Simulation summary

r2SCAN meta-GGA gives GdAgS2 (P4_12_12) a magnetic moment of 0.00 μB/atom. r2SCAN+rVV10 shifted to the HSE06 gap gives RbCaCuCl4 (P21/m) a refractive index at 589 nm (along b) of 1.73, a refractive index at 589 nm (at 41° from c) of 1.75 and a refractive index at 589 nm (at 20° from a) of 1.77. r2SCAN+rVV10 predicts that Cs2SnBr4Cl2 (C2/m) has a field gradient Vzz (Br) of 38.4 ×10²¹ V/m², a field gradient's asymmetry (Br) of 0.10, a quadrupole coupling size (Br) of 287 MHz, a highest NQR line (Br) of 144 MHz, a field gradient Vzz (Cl) of 17.7 ×10²¹ V/m² and a field gradient's asymmetry (Cl) of 0.10. r2SCAN+rVV10 gives C14H18Br2N2O2 (P2_1/c) a hole mass (at 7° from c) of 10 m_e, a hole mass (along b) of 21 m_e and a hole mass (at 7° from the normal to the bc plane) of 33 m_e.